isolated slab of 4 cation layers cleaved from bulk rutile GeO₂ (P42/mnm) along the (110) plane, bare by r²SCAN+rVV10 (remark: not checked against measurements) => surface excess stress parallel to the cell edge of length 2.88 Å (positive values indicate tension) 4.78 N/m, surface stress f⊥ (perpendicular to the 2.88 Å cell edge, positive for tension) -1.22 N/m, absolute value of the shear surface stress τxy with x parallel to the 2.88 Å lattice vector 0.00 N/m